At the DFT-LDA level, a two-dimensional (2D) nanosheet of SnSb2Te4 shows a lattice parameter a of 4.264 angstrom and a thickness d from the bottommost to the topmost atom of 10.95 angstrom.
According to GGA-PBEsol, a two-dimensional (2D) nanosheet of GaTe has a lattice parameter a of 4.065 angstrom, a b of 23.46 angstrom and a thickness d from the bottommost to the topmost atom of 5.455 angstrom.
According to SCAN, B substituting for C in TaNbC [P3m1] (1 in 9) has a density of states within about 0.4 eV of the Fermi energy of 0.341 states/eV per atom.
At the rSCAN level, SnGeSb2Se2Te3 [Cm, no. 8] (remark: doubtful: the gap is so narrow that the bands may be crossed or inverted) shows a calculated lowest direct bandgap of 0.155 eV.